[one-shot HSE06 on r2SCAN+rVV10 orbitals and geometries] isolated slab with 6 metal-atom layers built from bulk P21/c HfO₂ in the (001) orientation, 2×1 cell, bare, doped with 1 Al for Hf and 1 interstitial H per 53 Å² cell, dopants in the outermost cation layer (remark: not checked against measurements): dissolution energy of aluminium from α-alumina and H₂O, with monoclinic HfO₂ as by-product = -1.375 eV per Al